Simulation summary

1. ScAl$_{2}$N$_{3}$ in P-6m2, No. 187, $\mathrm{Hg_{Al}}$ (site 1 of 3), 1 out of 12: BEEF-vdW M$_{tot}$ per cell 1.001 μ_B, max. atomic spin moment m$_{s}$ 0.163 μ_B
2. La$_{2}$Ni$_{4}$GeP$_{3}$ in Cmm2, No. 35, $\mathrm{Se_{P}}$ (site 3 of 3), 1 out of 9: LDA (remark: doubtful: it includes the strain energy of another functional's geometry) energy of substitution 0.56 eV
3. SrCa$_{5}$Te$_{6}$ in C2/m, No. 12, $\mathrm{Bi_{Te}}$ (site 1 of 2), 1 out of 18: r²SCAN energy of substitution 3.00 eV
4. SrGaP in Pnma, No. 62: SevenNet-l3i5 (machine-learned potential) V/N 24.6 Å³/atom
5. ordered Hf$_{0.25}$Zr$_{0.25}$Ti$_{0.5}$N(11-20) surface in R-3m, No. 166, 6.2 Å thick film: BLYP electronic density of states near the Fermi level (within about 0.2 eV) 0.564 states/eV per atom
6. La$_{6}$InGe$_{2}$ in P-62m, No. 189: r²SCAN+SOC electronic density of states near the Fermi level (within about 0.4 eV) 1.002 states/eV per atom
7. Sc4Ni5Zn in P4/mmm, (110) surface, 8.8 Å film: PET-OMat-S (machine-learned potential) surface energy γ 1.17 J/m²
8. Ti$_{2}$FeAl$_{3}$ in P6$_{3}$/mmc, No. 194: LDA (VWN) electronic density of states near the Fermi level (within about 0.4 eV) 1.051 states/eV per atom, max. atomic spin moment m$_{s}$ 0.000 μ_B